Compound, Space group, System, Method, Result
(11-20) LaIrZn surface, #187, 10.8 Å slab, DFT-LDA, work function Φ 3.63 eV
Ni8Cu, #139, "neutral antisite Cu on the Ni sublattice (Cu_Ni) (next to 2 Cu and 10 Ni), 27-atom simulation cell, Ni-rich chemical potentials", r2SCAN meta-GGA, E_f -0.13 eV
2H delafossite AgAlO2, -, "Se substitutional on O (Se_O), 1-in-16 replacement", SevenNet-0 (machine-learned potential), substitutional energy 4.15 eV
MnFeCoPt, #99, "Ni substitutional on Mn (Ni_Mn) (next to 1 Co, 8 Fe and 5 Mn), 16.7% Ni-doped", DFT (PBEsol), density of states N(E) averaged over approximately E_F ± 0.4 eV 1.213 states/eV per atom; spin polarisation near the Fermi level -8.46 %; net spin magnetization integrated over the cell 40.45 μ_B; largest single-site spin moment (m_max) 2.994 μ_B
Na5InO4, Pmmn, "(010) surface, 3.8 Å film", HISS, calculated band gap 2.62 eV
MgSn3O4, C2/m, -, HSEsol, calculated band gap 1.68 eV
Al2PAs, Pca21, "(100) surface, 13.6 Å film", r2SCAN meta-GGA, surface energy γ 0.71 J/m²
BaVF6, R-3, -, PET-OMat-S+D3(BJ) (machine-learned potential), lowest optical-branch frequency at the BZ center (negative for an imaginary mode) 76.95 cm^-1